Calculated properties

compound & symmetry & theory & remark & result \\
\hline
cubic RhPtMnHf & F-43m, No. 216 & GGA-PBEsol & - & calculated band gap 0.0 eV \\
monoclinic PtPdSr2As2 & Pc, No. 7 & HSE06 & - & volume 23 Å³ per atom \\
SrMg2Pt & R3m & GGA-PBEsol & - & volume 26 Å³ per atom \\
monoclinic Sn2Mg2Se3Te & Cm, No. 8 & GGA-PBEsol & - & bulk modulus 52 GPa \\
trigonal Sn2Ir2Cd & P-3m1, No. 164 & HSE06 & - & elastic constant C33 256.4 GPa; elastic constant C44 61.45 GPa; Poisson's ratio (Hill average) 0.334; longitudinal speed of sound in a polycrystal 4.230 km/s; transverse speed of sound in a polycrystal 2.111 km/s; elastic Debye temperature 263.1 K \\
Ga7As4Sb3 & R3m & GAM & - & formation energy -0.2 eV per atom \\
CdGaSbS & R3m & HSE06 & - & volume 27 Å³ per atom \\
tetragonal RuSrBa2Se6 & I4/m, No. 87 & SevenNet-l3i5 (machine-learned potential) & without LO-TO splitting & highest zone-center phonon 201 cm⁻¹ \\
tetragonal ZnAgIn2 & P4mm, No. 99 & HISS & - & calculated band gap 0.0 eV \\
Rb2CsKAg4S4 & C2/m & GGA-PBEsol & - & bulk modulus 37 GPa \\
hexagonal Ni6HfGe & P-6m2, No. 187 & r²SCAN & - & density 10.57 g/cm³; mean distance to the nearest neighbour 2.499 Å; lattice constant a 5.139 Å; lattice constant c 4.144 Å; mean distance from the Ge site to its 12 nearest neighbours 2.561 Å \\
monoclinic Sn3InAg4Sb4 & Pm, No. 6 & PET-OMat-S (machine-learned potential) & without LO-TO splitting & highest zone-center phonon 146 cm⁻¹ \\